{"formula": "H interstitial adjacent to the In-terminated InAs(001)/Al2O3 interface", "case": "1.0 Å into the InAs from interface 2, the lower cation-terminated (001) face of InAs against Al2O3, bonded to 1 O at charge +1, bonded to 1 In at charge -1", "xc": "HSE06", "remark": "one site in one model; one charge is only metastable; not converged with the cell's size; its depth differs with its charge; this method missed its lab check", "transition level above valence band of InAs (+1/-1) [eV]": 1.46, "transition level below conduction band of InAs (+1/-1) [eV]": -1.21, "transition level above valence band of amorphous Al2O3 (+1/-1) [eV]": 3.28, "transition level below conduction band of amorphous Al2O3 (+1/-1) [eV]": 2.15}